Simulation summary

Crystal & Case & Method & Remark & Bond length F-Hf (to the surface) [Å] & Height above the adsorbate-free surface's top heavy atom [Å] \\
\hline
fluorinated monoclinic HfO2(001), with 7.6 bridging F per nm² & F atom (bonded to Hf of the surface) of reacted hexafluorobutadiene (split into C4F5 (on Hf and O) and F (on Hf)), coverage 0.95 per nm² & r²SCAN+rVV10 & one of several forms of this termination; the surface is metastable, as it has a lower form; other products may be lower & 1.91 & 0.8 \\